Calculated properties

Calculations on V(Ru)⁰ in orthorhombic RuIrO₄ [#65] (Ru-rich) with r2SCAN yield an E_f (unrelaxed) of 6.02 eV and a total magnetic moment change ΔM of 2.4 μB.
Calculations on V(In)⁰ in hexagonal YMgIn [#189] (Wyckoff position 1a at (0, 0, 0), In-rich limit) with r2SCAN yield an E_f (unrelaxed) of 2.59 eV.
Calculations on V(In)⁰ in stannite CuZn₂InSe₄ (In-rich) with r2SCAN yield an E_f (unrelaxed) of 3.82 eV.
Calculations on a neutral Hf vacancy in Ca6HfO8 [Fm-3m] (Hf-rich) with r2SCAN yield an E_f (unrelaxed) of 17.38 eV and a total magnetic moment change ΔM of 4 μB.
With r2SCAN, we obtain for a neutral C vacancy in Hf2GaC [P63/mmc] (C-rich) an E_f (unrelaxed) of 3.81 eV.
With r2SCAN, we obtain for a neutral Sc vacancy in Sc3Cu2Al [P4/mmm] (site 2g at 0 0 0.32, Sc-rich) an E_f (unrelaxed) of 2.57 eV and a total magnetic moment change ΔM of 0.0 μB.
Calculations on V(P)⁰ in monoclinic La₂AuP₂O [#12] (Wyckoff 4i, x = 0.45, y = 0, z = 0.86, phosphorus-rich growth) with r2SCAN yield an E_f (unrelaxed) of 2.26 eV.
Calculations on V(Ge)⁰ in hexagonal EuZnGe [#194] (Ge-rich) with r2SCAN yield an E_f (unrelaxed) of 2.64 eV and a total magnetic moment change ΔM of 1.7 μB.